Calculated properties

Pb2SnSTe2 (11-20) in P-3m1, t_film = 4.4 Å / SG4 / ionization potential 4.4 eV
CsBi2F7 (1 0 0) in Cmmm, t_film = 7.3 Å / HISS / ionization potential 7.8 eV
ordered InP0.75As0.25 (11-20) in R3m, t_film = 4.2 Å / r2SCAN / ionization potential 5.5 eV
Al5PAsSb3 (11-20) in R3m, t_film = 8.4 Å / mTASK / ionization potential 5.4 eV
tetragonal TlS (1 0 1) in I4/mcm, t_film = 10.2 Å / HSE06@PBE / ionization potential 5.4 eV
HgSbTeI (0 1 0) in Cm, t_film = 4.2 Å / rVV10 / ionization potential 5.2 eV
InI2, (001)-cut slab, ≈11-Å-thick layer / PBEsol / ionization potential 5.9 eV
orthorhombic LuGaO3 (0 0 1), t_film = 10.3 Å / r2SCAN+rVV10 / ionization potential 6.5 eV
SrZrPdTe3 (0 1 0) in P21/m, t_film = 8.2 Å / PBEsol / ionization potential 4.3 eV
CaPuO4 (11-20) in R-3m, t_film = 3.8 Å / PBEsol+U+SOC / ionization potential 4.9 eV
alpha-TeO2 in P41212, (100) surface, 7.3 Å film / HSE03 / ionization potential 6.4 eV
SnGeTe2 in Fdd2, (100) surface, 19.4 Å film / PBEsol / ionization potential 4.4 eV